{"compound": "a-In-Zn-O (cation ratio In:Zn = 5:1)", "system": "H on metal at interstitial H (charge -1)", "method": "DFT (r2SCAN)", "remark": "such values missed their lab check, which had only other elements; a learned potential made the glass; some sites aren't minima in HSE06; some sites include a lasting rearrangement of the glass; most sites probably have a lower form", "average of abs(C_Q) for hydrogen-2 over the 4 sites where it is bound to 1 In and 1 Zn [MHz]": 0.052}
{"compound": "a-In-Ga-O (cation ratio In:Ga = 1:2)", "system": "hydroxyl's H at interstitial H (charge -1; with two electrons trapped on metals)", "method": "LAK on r2SCAN geometries", "remark": "such values missed their lab check, which had only other elements; a learned potential made the glass; some sites may ionize in a larger cell; some sites aren't minima in HSE06; most sites include a lasting rearrangement of the glass; most sites are probably less stable than at charge +1", "mean abs(C_Q) for ²H over 33 sites [MHz]": 0.232, "smallest absolute ²H quadrupole coupling constant C_Q among 33 sites [MHz]": 0.054, "²H quadrupole coupling e²qQ/h (C_Q), largest magnitude among 33 sites [MHz]": 0.293, "²H NQCC (C_Q) magnitude scatter (1σ, N = 33 sites) [MHz]": 0.049, "²H quadrupole coupling constant magnitude C_Q averaged over the 6 sites where the parent O is coordinated by 2 Ga [MHz]": 0.205, "²H quadrupole coupling constant magnitude C_Q averaged over the 4 sites where the parent O is coordinated by 2 In [MHz]": 0.248}
{"compound": "am-In₂O₃", "system": "H on metal at an O vacancy holding one H (charge +1)", "method": "LAK on r2SCAN geometries", "remark": "such values missed their lab check, which had only other elements; a learned potential made the glass; some sites include a lasting rearrangement of the glass", "mean abs(C_Q) for ²H over 21 sites [MHz]": 0.049, "smallest absolute ²H quadrupole coupling constant C_Q among 21 sites [MHz]": 0.027, "²H quadrupole coupling e²qQ/h (C_Q), largest magnitude among 21 sites [MHz]": 0.068, "²H NQCC (C_Q) magnitude scatter (1σ, N = 21 sites) [MHz]": 0.012, "average absolute quadrupolar coupling constant C_Q of H-2, 15 sites bonded to 2 In [MHz]": 0.050, "average absolute quadrupolar coupling constant C_Q of H-2, 5 sites bonded to 3 In [MHz]": 0.045}
{"compound": "a-In-Ga-O (cation ratio In:Ga = 1:5)", "system": "H on metal at an O vacancy holding two H (charge 0)", "method": "HSE06 on r2SCAN geometries", "remark": "such values missed their lab check, which had only other elements; a learned potential made the glass; some sites include a lasting rearrangement of the glass", "mean abs(C_Q) for ²H over 16 sites [MHz]": 0.071, "smallest absolute ²H quadrupole coupling constant C_Q among 16 sites [MHz]": 0.040, "²H quadrupole coupling e²qQ/h (C_Q), largest magnitude among 16 sites [MHz]": 0.102, "²H NQCC (C_Q) magnitude scatter (1σ, N = 16 sites) [MHz]": 0.019, "average absolute quadrupolar coupling constant C_Q of H-2, 5 sites bonded to 1 Ga [MHz]": 0.074, "average absolute quadrupolar coupling constant C_Q of H-2, 7 sites bonded to 2 Ga [MHz]": 0.072}